Computed values

WMoS3Se (No. 156), (0001) plane strained biaxially by -1.5% | DFT-LDA | calculated band gap: 0.70 eV
wurtzite lithium fluoride (No. 186), (0001) plane strained biaxially by -2% | PBE0@PBE | calculated band gap: 10.83 eV; vs experiment: unstrained LiF (Fm-3m): band gap = 13.6 eV (direct, at zone centre)
InSbSe2Te (No. 160), (0001) plane strained biaxially by -2% | PBEsol+D3 (remark: doubtful: the gap is so narrow that the bands may be crossed or inverted) | calculated band gap: 0.05 eV
GeSnS3Se (No. 156) | DFT-LDA (remark: doubtful: the gap is so narrow that the bands may be crossed or inverted) | calculated band gap: 0.09 eV
CaAl2ZrO6 (No. 155), at the lattice parameters of CaAl2TiO6 | HSE06 hybrid DFT | calculated band gap: 5.39 eV
In2TeSe, two-dimensional structure | HSE06@PBE | calculated band gap: 1.78 eV
PtNi2GeSi2 (No. 25), under an applied pressure of 8 GPa | r2SCAN meta-GGA | calculated band gap: 0.00 eV
NaSnN (No. 186) | DFT (PBEsol) | calculated band gap: 1.05 eV